Simulation summary

Task: estimate the HISS result for a two-dimensional crystal of As1 S2 (space group C2) (1L).
Answer: electron affinity χ 3.0 eV

Q: What does HSE06 give for the (001) face of F1 Fe1 O3 Te1 (space group P21/c) (12.3 Å thick film) (remark: not the ground state)?
A: The electron affinity χ is 4.1 eV.

Task: estimate the PBEsol result for a two-dimensional crystal of Hf2 S4 Se2 Zr1.
Answer: electron affinity χ 5.2 eV

Task: estimate the PBEsol result for the (001) face of Li1 Lu1 S2 (space group I41/amd) (8.1 Å thick film).
Answer: electron affinity χ 3.4 eV

Q: What does HISS+SOC give for the (100) surface of BaCaSi (space group Pnma) (12.7 Å film)?
A: The electron affinity χ is 3.7 eV.

Task: estimate the PBEsol result for the (11-20) face of Al1 As3 Ga4 Sb2 (space group R3m) (6.2 Å thick film).
Answer: electron affinity χ 4.8 eV

Task: estimate the optPBE-vdW result for the (11-20) face of K1 Lu1 O2 (space group P63/mmc) (6.7 Å thick film).
Answer: electron affinity χ 1.8 eV

Q: What does TM give for a sheet of In4S5Br (far pair) (remark: doubtful)?
A: The electron affinity χ is 4.3 eV.

Task: estimate the r²SCAN+rVV10 result for the (001) surface of TlFeBr3 (space group Pnma) (15.1 Å film).
Answer: electron affinity χ 3.9 eV

Q: What does r2SCAN give for the (010) face of As1 Cd1 P1 Si1 (space group Cc) (12.2 Å thick film)?
A: The electron affinity χ is 4.3 eV.

Task: estimate the HISS result for the (100) surface of CdHg2Zn2Se5 (space group Imm2) (6.2 Å film).
Answer: electron affinity χ 4.0 eV

Q: What does r2SCAN give for the (11-20) surface of GeSi5C2 (space group P3m1) (8.4 Å film)?
A: The electron affinity χ is 4.6 eV.

Q: What does r2SCAN give for the (100) surface of ScAsS (space group P4/nmm) (10.9 Å film)?
A: The electron affinity χ is 4.4 eV.

Task: estimate the HSE06 result for the (100) face of CuTa2O6 (copper(II) tantalate) (space group Imm2) (8.5 Å thick film).
Answer: electron affinity χ 5.1 eV

Q: What does r²SCAN+D3(BJ) give for a two-dimensional crystal of Er1 I1 Se1 (space group Pmmn) (2 monolayers) (remark: not the ground state)?
A: The electron affinity χ is 5.5 eV.

Q: What does HISS give for the (11-20) face of ordered Ba0.5Ca0.5S (space group P63/mmc) (6.2 Å thick film)?
A: The electron affinity χ is 1.6 eV.